Computed values

HSE06 hybrid DFT gives the oxygen-vacancy–hydrogen complex near the interface of m-HfO2(001) grown on a-SiO2 (in the amorphous SiO2, 0.6 Å away from interface 1) (remark: one site in one model; a metastable level; this method missed its lab check) a transition level above valence band of monoclinic HfO2 (+1/0) of 5.12 eV.